Computed values

When rhodium (111) in contact with andalusite-type Al₂SiO₅ (101) is calculated with r²SCAN+rVV10 (remark: this method failed a lab check: a work of adhesion's change between two substrates), the work of separation is 0.950 J/m², the work of adhesion (at most twice the metal's surface energy) is 0.952 J/m² and the contact angle is 130 degrees. When the lanthanum oxytelluride (103)/gallium antimonide (110) heterojunction is calculated with r²SCAN+rVV10 with HSE06 band edges, the valence offset (film less substrate) is -1.15 eV and the conduction offset (film less substrate) is 0.853 eV. We ran r²SCAN+rVV10 on a Cs₂HgO₂ (001)/copper gallium sulfide (110) junction, fit 2 and found that its work of separation is 0.179 J/m², its shortest distance across is 3.53 Å and its interface dipole is -0.989 eV. We ran r²SCAN+rVV10 with HSE06 band edges on the tellurium (101̄0)/scandium vanadate (100) heterojunction and found that its valence offset (film less substrate) is 3.39 eV and its conduction offset (film less substrate) is -0.338 eV. When a hafnium digermanide (010)/nickel monosilicide (001) junction, fit 2 is calculated with r²SCAN+rVV10, the work of separation is 2.93 J/m², the shortest distance across is 2.44 Å and the contact potential is -0.725 eV. When P4/nmm TaMoN(001) on Fm-3m Ir(100) is calculated with r²SCAN+rVV10, the work of separation is 3.17 J/m², the shortest distance across is 2.70 Å and the contact potential is -3.04 eV. We ran HSE06 with r²SCAN's spin-orbit shift on 1L-MoTeSe/1L-MoSTe and found that its theoretical lower sheet's gap is 1.49 eV and its theoretical upper sheet's gap is 1.59 eV. We ran DFT-r2SCAN on HfZrC [C2/m, No. 12] and found that its magnetic moment is 0.00 μB/atom. We ran r²SCAN with HSE06 band edges on Ru2Si on SiGe(001) and found that its electron barrier is 0.583 eV and its hole barrier is 0.451 eV. When a magnesium oxide (100)/bismuth indate (110) junction is calculated with r²SCAN+rVV10, the work of separation is 0.579 J/m², the shortest distance across is 2.12 Å and the interface dipole is 0.121 eV. We ran r²SCAN+rVV10 on P4/mmm MnPt(001) on P63/mmc Ru(10-10), fit 3 and found that its work of separation is 4.68 J/m², its shortest distance across is 2.54 Å and its contact potential is -0.200 eV. We ran r²SCAN+rVV10 on a titanium hydride (101)/aluminum (110) junction and found that its work of separation is 1.59 J/m², its shortest distance across is 1.84 Å and its contact potential is -0.0796 eV.